DFT results

At the DFT-r2SCAN level, MgCd<sub>2</sub>Zn<sub>3</sub>O<sub>6</sub>(100) surface (No. 5) (t<sub>film</sub> = 10.1 Å) shows a CBM depth below vacuum of 4.55 eV.

According to DFT-HSE06, β-NaBH<sub>4</sub>(001) surface (No. 137) (t<sub>film</sub> = 11.6 Å) has a CBM depth below vacuum of 0.78 eV.

According to DFT-r2SCAN, SiO<sub>2</sub>(010) surface (No. 33) (t<sub>film</sub> = 14.2 Å) has a CBM depth below vacuum of 3.76 eV. In experiments on SiO2 (amorphous), the electron affinity is 0.9 eV (298 K).

According to DFT-PBE, an atomically thin sheet of BN (No. 187) (1-layer) has a CBM depth below vacuum of 1.15 eV. Measurements on BN (cubic, F-43m) find an electron affinity of -0.3 eV.

At the DFT (LDA) level, a (001) surface slab of CsI (thickness ≈ 8 Å) shows a CBM depth below vacuum of 1.74 eV.

At the HSE06@PBE level, In<sub>3</sub>P<sub>2</sub>As(11-20) surface (No. 156) (t<sub>film</sub> = 4.3 Å) shows a CBM depth below vacuum of 3.33 eV.

At the PW91 level, the (11-20) surface of CdZnS2 (R3m) (3.9 Å film) shows a CBM depth below vacuum of 3.42 eV.

At the DFT-PBEsol level, Hg<sub>2</sub>As<sub>3</sub>I(001) surface (No. 15) (t<sub>film</sub> = 4.2 Å) shows a CBM depth below vacuum of 3.89 eV.